ωB97M-V//ωB97X-D3(BJ) predicts that the dipolar dissociation (DD) channel e⁻ + NbF2Cl → F⁻ + [NbFCl]⁺ + e⁻ (gas phase) (remark: not checked against measurements) has a thermochemical threshold energy at 0 K of 10.56 eV.

r2SCAN predicts that B substituting for Ta in amorphous TaN (mean over sites) (remark: a learned potential made the glass) has a Bader charge of B of 1.90 e, a Bader volume of B of 3.3 Å³, a magnetic moment of B of 0.0 μB and a distance from B to its nearest atom of 1.45 Å.

r2SCAN gives Al-doped tetragonal (P42/nmc) HfO2 with Al on 12.5% of cation sites and compensating vacancies on 3.12% of O sites (stress-free, one quasi-random Hf28Al4O62 cell) (remark: the same calculation in r2SCAN+rVV10 missed its lab check; the tetragonal cell is distorted, and is tetragonal only on average) a mean static permittivity (at fixed strain) of 29.6, a lowest principal static permittivity (at fixed strain) of 18.1, a middle principal static permittivity (at fixed strain) of 28.7 and a highest principal static permittivity (at fixed strain) of 42.1.

r2SCAN+rVV10 predicts that the reaction MoOCl4 → MoOCl3* + Cl* at a full inhibitor layer of trimethoxy(propyl)silane (bound by Si(nPr)(OMe)3 → SiC5H13O2* + CH2O* + ½ H2; 2.0 per nm²) on bare W(110) surface (1.48 nm² cell) (remark: not checked against measurements; the adsorbed precursor is ionized, so this holds only at about one per cell; the inhibitors move aside, over an unknown barrier) has an activation barrier (from the adsorbed state) of 0.45 eV.

r2SCAN predicts that an H atom (of a hydroxyl; nearest O at 0.983 and 1.66 Å; its O has Zn at 1.86 Å (which has 3 O), Zn at 1.96 Å (5 O)) at interstitial H (charge +1; as a hydroxyl; nearest metals Zn at 2.3 Å, Zn at 2.4 Å, Ga at 2.5 Å, Ga at 2.8 Å and In at 3.2 Å) in amorphous phase of InGaZnO4 (270 K/ps quench) (remark: such values missed their lab check, which had only other elements; a learned potential made the glass) has a quadrupole coupling C_Q of ²H of 0.231 MHz and a field-gradient asymmetry η of 0.11.

r2SCAN-D4//ωB97X-D3(BJ) gives the gas-phase dissociation Y(EtCp) → Y + EtCp (remark: not checked against measurements; a ground state's spin is unsure; an atom's spin-orbit lowering may be too small) a bond dissociation energy at 0 K of 3.62 eV.

optB88-vdW//rev-vdW-DF2 predicts that the reaction MoH(EtCp)* → MoH* + (EtCp)* on Mo(110) (remark: this method puts whole depositions too far uphill) has a reaction energy (each species adsorbed separately) of 0.16 eV.

PBEsol predicts that interstitial H in a stack of amorphous Al2O3 between TiN(001) electrodes (3.6 Å inside the electrode from interface 2, 8.6×10¹³ per cm²) (remark: one site in one model) has a Bader charge of the H atom of 0.20 e.

HSE06 gives the Va_{Si}-Te_{Si} associate in diamond cubic Si (charge -1, spin 1/2, about Cs symmetry, nucleus: Si with 3 Si at 2.36 to 2.40 Å, with the most spin, mean of 2 alike) (remark: the isotropic part lacks core polarization) an isotropic ²⁹Si hyperfine coupling a of -349 MHz and an axial ²⁹Si hyperfine coupling b (A∥ = a + 2b) of -23.7 MHz.

ωB97M-V/C-PCM//B3LYP-D4 gives the aqueous GeH2(OH)-SGeH3 + HF reaction (Ge–S cleavage, GeS2 cluster model) (3 further explicit waters, etchant at 1 mol/L, associative path) (remark: this method missed its lab check; the change with temperature is unreliable) a log10 of the Eyring rate per bond in s⁻¹ (80 °C, 1 mol/L of etchant) of 0.4.

HSE06 on r2SCAN+rVV10 geometries predicts that a Pca2_1 HfO2 (101) slab in vacuum (8 cation layers) (polar axis c, with 1 × (Cl⁻ added on the positive face and H⁺ added on the negative face) per 36 Å² cell) (remark: not checked against measurements; sensitive to the arrangement of H) has a vacuum level at the polarization's positive face minus that at its negative face of 1.49 eV and a change in ionisation energy from the bare film (from the bulk band edge, mean of both faces) of 0.01 eV.

r2SCAN with spin–orbit coupling + Boltzmann transport with a constant mean free path gives BaAg2 (P6/mmm) (r2SCAN structure) (remark: the same calculation in r2SCAN missed its lab check) an apparent carrier density from the size of the mean Hall coefficient at 295 K of 0.816 ×10²² cm⁻³ and a Hall mobility at 295 K per nm of mean free path of 3.36 cm²/(V s).

rev-vdW-DF2 gives Al(N(CH3)2)2Cl* → Al(N(CH3)2)Cl* + N(CH3)2* on the Al/Sc-terminated Al3Sc(111) surface (remark: this method puts whole depositions too far uphill) a reaction energy (each species adsorbed separately) of 0.17 eV.

LAK on r2SCAN geometries gives an O atom (bonded to 2 Ga and 1 Zn; 3.10 Å from the defect) at interstitial H (charge -1; as H on metal; nearest metals Zn at 1.7 Å, In at 2.0 Å, Zn at 2.4 Å, Ga at 3.2 Å and In at 3.2 Å) in amorphous phase of In-Ga-Zn-O with 4:2:3 cation stoichiometry (remark: such values missed their lab check; a learned potential made the glass; usually not the lowest form at this charge; the sign means little, as η is near 1) a quadrupole coupling C_Q of ¹⁷O of -4.60 MHz.

ωB97M-V//ωB97X-D3(BJ) gives the gas-phase dissociation CBr2I2⁻ → CBr2I⁻ + I (remark: not checked against measurements) a dissociation energy at 0 K of 1.13 eV.

r2SCAN-D4/SMD//B3LYP-D4 predicts that the aqueous InCl2(H2O)-NH2 + HBr reaction (In–N cleavage, InN cluster model) (3 further explicit waters, etchant at 1 mol/L, its parts already together, a path on which the metal first binds the new group) (remark: this method missed its lab check; the change with temperature is unreliable; the metal has fewer neighbors than in many solids, so may react far more easily than its film; the metal may hold too few waters; ωB97M-V's barriers on metals are below measured ones) has a log10 of the Eyring rate per bond in s⁻¹ (80 °C, 1 mol/L of preassociated etchant) of 5.2.